When Zn2MnTa2O8 in C2/c is calculated with HSE06, the formation energy from the elements is -2.39 eV/atom.